PBE+D3(BJ) run on ordered WSe₀.₂₅Te₁.₇₅ (space group #6), +4.5% equibiaxial strain in (001) finished: volume = 25 Å³/atom